DFT results

We ran DFT-r2SCAN on the (301) surface of Co8Zn [I4/mmm] (ending in Co8Zn over Co8Zn) and found that its work function is 4.98 eV.
When a neutral V_Ni center in Cr₄NiCuSe₈ [F-43m] (in the nickel-rich limit) is calculated with DFT-r2SCAN, the formation energy is 1.06 eV.
We ran DFT-r2SCAN on the (010) face of Nb₂MgS₄ [Pnnm] (terminated by a half-occupied layer of Mg over 2 S, from the bulk band edges) and found that its ionization potential is 2.38 eV.
When a neutral Ni vacancy in ScNiGa2 [Cmcm] (Ni-rich) is calculated with DFT-r2SCAN, the formation energy is 1.75 eV.
We ran r²SCAN+rVV10 with HSE06 band edges on a Sb_Sn center in stannite SnCdAg₂S₄ (optimal growth conditions for forming the defect) and found that its formation energy with Fermi level at valence band top (charge +1) is -0.06 eV, its formation energy with Fermi level at valence band top (charge 0) is 0.89 eV and its formation energy with Fermi level at valence band top (charge -1) is 2.20 eV.
When the (31-3) face of Al₃YN₄ [Cm] (terminated by N over YAl₃N₂, from the bulk band edges) is calculated with DFT-HSE06, the electron affinity is 1.16 eV.
We ran DFT-r2SCAN on the (100) face of ordered SrIn₀.₅Ga₃.₅ [P-4m2] (terminated by SrGa₄ over SrInGa₃) and found that its work function is 3.77 eV.
When the Si–Zn antisite pair in Zn₃Ni₂Si [Fd-3m] (charge: 0) is calculated with DFT-r2SCAN, the energy to exchange two nearby atoms is 1.09 eV.
When the (0001) face of Ti₈CN₄ [R-3m] (terminated by C over 4 Ti) is calculated with DFT-r2SCAN, the work function is 5.30 eV.
When the (100) face of ordered Hg₀.₂₅Cd₀.₇₅Te [P-4m2] (terminated by HgCdTe₂ over Cd₂Te₂, from the bulk band edges) is calculated with r²SCAN+rVV10, the ionization potential is 5.42 eV.
When a V_S center in P₂N₆H₁₀S [P2₁/c] (assuming phase equilibrium with the bulk decomposition products) is calculated with r²SCAN+rVV10 with HSE06 band edges, the formation energy with Fermi level at valence band top (charge +2) is -1.01 eV, the formation energy with Fermi level at valence band top (charge +1) is -0.04 eV, the formation energy with Fermi level at valence band top (charge 0) is 1.25 eV, the formation energy with Fermi level at valence band top (charge -1) is 6.54 eV and the formation energy with Fermi level at valence band top (charge -2) is 12.46 eV.
We ran r²SCAN with HSE06 band edges on Zr on Sc's site in Ag2ScInO4 [P-3m1] (in equilibrium with the phases into which the crystal would decompose) and found that its formation energy with Fermi level in mid gap is 0.41 eV.